Calculated properties

Q: What does r²SCAN with HSE06's shift give for amorphous Ge–Te–Se (18 at.% Ge, 34 at.% Te and 48 at.% Se) (remark: a learned potential made the glass; this method failed a lab check: Tauc gap, between like materials)?
A: The calculated Tauc band gap is 1.14 eV.

Task: estimate the r²SCAN with HSE06's shift result for amorphous GeSbSeS (atomic ratio Ge:Sb:Se:S = 20:20:10:50) (remark: a learned potential made the glass; this method failed a lab check: Tauc gap, between like materials).
Answer: calculated Tauc band gap 1.71 eV

Task: estimate the r²SCAN with HSE06's shift result for amorphous Ta50Ti24La15Nb11 oxide (remark: a learned potential made the glass).
Answer: calculated Tauc band gap 4.33 eV and index of refraction at 633 nm 2.156

Task: estimate the r²SCAN with HSE06's shift result for amorphous Ag–Si–S (24 at.% Ag, 22 at.% Si and 54 at.% S) (remark: a learned potential made the glass; this method failed a lab check: Tauc gap, between like materials).
Answer: calculated Tauc band gap 2.62 eV